Simulation summary

[r2SCAN+rVV10] germanium (100)-(2×1) whose dimers each hold one SH and one hydrogen, with all SH on the same side of the row, etch step (*Ge)2(*GeH)Ge(SH) + H2O(g) + H2O(g) → (*Ge)2(*GeH)Ge(OH) + H2O(g) + H2S(g) (H2O replacing SH, with a second H2O as the proton's relay), at a site where one Ge atom starts bonded to S at 2.26, Ge at 2.45, Ge at 2.46, Ge at 2.50 Å, 1.28 nm² cell: lower bound on the magnitude of the transition-state imaginary frequency = 441 cm^-1
[r2SCAN+rVV10] (101)-oriented SiO2 in the alpha-cristobalite phase with 4.9 surface Cl atoms per nm², etch step (*O)3SiCl + HCl(g) → (*O)2SiCl2 + *OH (HCl breaking the Si-O back bond), 1.63 nm² cell (remark: so low a frequency is only rough): TS imaginary frequency (lower bound) = 54 cm^-1